{"formula": "TiVB2C", "sg": "No. 166", "xc": "r2SCAN", "average volume per atom [Å3/atom]": 8.7}
{"formula": "Cs2RbAl2AsSe3", "sg": "No. 31", "xc": "r2SCAN+rVV10", "average volume per atom [Å3/atom]": 33.8}
{"formula": "Li7BiS2", "sg": "Pnma", "xc": "r2SCAN+rVV10", "average volume per atom [Å3/atom]": 16.8}
{"formula": "Cu3VSe4", "sg": "No. 215", "xc": "r2SCANh", "average volume per atom [Å3/atom]": 21.9}
{"formula": "ordered CdSe0.5S0.5", "sg": "No. 198", "xc": "r2SCAN+rVV10", "average volume per atom [Å3/atom]": 24.1}
{"formula": "SrLa7Cr4Ru4O24", "sg": "No. 6", "xc": "r2SCAN", "average volume per atom [Å3/atom]": 12.1}
{"formula": "CdTeI6", "sg": "No. 146", "xc": "r2SCAN+rVV10", "average volume per atom [Å3/atom]": 39.5}
{"formula": "SrHgSn2P2", "sg": "No. 164", "xc": "r2SCAN+rVV10", "average volume per atom [Å3/atom]": 26.3}
{"formula": "Zr6CoAu2", "sg": "No. 189", "xc": "r2SCAN", "average volume per atom [Å3/atom]": 20.2}
{"formula": "Gd12CuIn3O24", "sg": "R-3", "xc": "r2SCAN", "average volume per atom [Å3/atom]": 14.8}
{"formula": "TaRu2Al2", "sg": "No. 139", "xc": "r2SCAN", "average volume per atom [Å3/atom]": 14.5}
{"formula": "Mo3ZnSi5", "sg": "No. 5", "xc": "r2SCAN", "average volume per atom [Å3/atom]": 13.6}
{"formula": "Zr6AlN", "sg": "No. 148", "xc": "r2SCAN", "average volume per atom [Å3/atom]": 20.0}
{"formula": "KSe2", "sg": "No. 69", "xc": "r2SCAN+rVV10", "average volume per atom [Å3/atom]": 30.4}
{"formula": "Ba2Th2SbAs3", "sg": "R-3m", "xc": "r2SCAN+rVV10", "average volume per atom [Å3/atom]": 33.2}
{"formula": "Rb2As2P", "sg": "No. 69", "xc": "r2SCAN+rVV10", "average volume per atom [Å3/atom]": 33.5}